Calculated properties

## yttrium-doped wurtzite Al0.67Sc0.33N (4.17% of cation sites), stress-free, one quasi-random Al30Sc16Y2N48 cell, uniform polarization reversal through the layered hexagonal structure
r2SCAN+rVV10 results
V‡ per cation site: 22.51 Å3
c/a ratio at the transition state: 1.278
theoretical VBM–CBM gap (at the transition state): 1.81 eV